First-principles data

formula, space group, case, functional, electron affinity χ [eV]
Ag2CaBa2S4(010) slab, C2/m, film thickness 8.1 Å, GGA-PBEsol, 2.8